At the GGA-PBEsol level, Si on Zr's site paired with one Zr vacancy in ZrSi2 (space group Cmcm) (remark: the same calculation in r2SCAN missed its lab check on diffusion in compounds) shows an E_f,eff (300 °C, stoichiometric composition) of 3.07 eV. According to HSE06 on r2SCAN geometries, an O atom (bonded to 1 In and 3 Zn; 3.99 Å from the defect) at interstitial H (charge -1; as H on metal; nearest metals Zn at 1.7 Å, In at 1.9 Å, Zn at 2.5 Å, In at 2.9 Å and Zn at 3.2 Å) in amorphous InGaZnO_x (In/Ga/Zn molar ratio 1/1/4) (remark: such values missed their lab check; a learned potential made the glass; usually not the lowest form at this charge) has an oxygen-17 quadrupolar coupling C_Q of -1.03 MHz.